First-principles data

* Ge(110) capped by a monolayer of H, one on each topmost Ge, etch step (*Ge)(*GeH)GeCl2 + Cl(g) → (*GeH)GeCl3 + *Ge• (Cl• breaking the Ge-Ge back bond; once the site has reacted with 1 HCl), 1.36 nm^2 surface supercell: HSE06-D3(BJ)//r2SCAN+rVV10 (remark: not checked against measurements; without the halogen atom's spin-orbit coupling) energy change from the separated reactants to the product -2.56 eV
* SiHCl2I + HI → SiHClI2 + HCl protolysis transition state in the gas phase, on the singlet surface: ωB97X-D3(BJ) length of the forming H–Cl bond 1.38 Å, Mayer's bond order for the nascent hydrogen-chlorine bond 0.70
* the aqueous cleavage of the Ge-O bond of Ge(OH)3-OH by acid hydrolysis with H3O⁺, 3 further explicit waters, etchant at 1 mol/L, associative path: r2SCAN-D4/SMD//B3LYP-D4 (remark: this method missed its lab check; the change with temperature is unreliable; probably too high, as the hydronium must stay beside the bond) log10 k (Eyring, per bond, k in s⁻¹, 80 °C, 1 M etchant) 5.7, log10 k (Eyring, per bond, k in s⁻¹, 160 °C, 1 M etchant) 5.1
* Si(100)-(2×1), with one NH2 and one H on each dimer, and every NH2 on the same side of the row, reaction N-H* + SiH2Cl2 → N-SiH2Cl* + HCl (first ligand exchange), 1.18 nm² cell: HSE06-D3(BJ)//r2SCAN+rVV10 (remark: not checked against measurements) adsorption energy before reaction (negative if bound) -0.52 eV
* O-substituted N dangling bond (two Si and one Ga back-bond) near the interface of Si3N4 grown on the polar faces of Al0.25Ga0.75N, a-Si3N4, 1.1 Å from interface 1 on metal-polar Al0.25Ga0.75N(0001): HSE06 (remark: one site in one model) net spin moment of the cell at charge 0 0.00 μB, shortest bond distance from the O atom, to a neighbouring Si, charge state 0 1.760 Å, Q(O) from IAO analysis, charge state 0 -0.82 e
* t-ZrO2:Nd (P42/nmc) with 6.25% Nd on the cation sublattice and 1.56% charge-compensating V_O on the O sublattice, in-plane lattice fixed to the polar phase's (001) plane at -2% biaxial strain, most stable orientation of this phase, one Zr30Nd2O63 special quasirandom structure: r2SCAN+rVV10 (remark: this method missed its lab check) mean static dielectric constant at fixed strain 38.6, zero-frequency relative permittivity along the film normal at constant strain, with the tetrad axis parallel to the normal 22.2, smallest principal value of εr^S (static) 22.2, intermediate principal value of the clamped static dielectric tensor 45.7, largest principal static dielectric constant at fixed strain 47.8
* a Si dangling bond (backed by two Si and one O) near the interface of HfO2/SiO2 on Si(001), 0.6 Å into the Si from interface 1, the upper (001) face of Si against SiO2, total charge 0, reaction: Si• + HCl → Si-Cl + H: LC-ωPBE (remark: one path at one site in one model; not checked against measurements) E(separated products) − E(separated reactants) 0.58 eV
* GaEt3 adsorbed on bare rutile TiO2(110), not dissociated, surface concentration 0.87E14 cm-2: r2SCAN+rVV10 (remark: at best metastable, as a reacted form is lower in r2SCAN+rVV10) shortest bond from adsorbate Ga to surface O 2.13 Å, largest change in d(Ga–C) from the free to the adsorbed molecule 0.058 Å, largest change in d(C–H) from the free to the adsorbed molecule 0.011 Å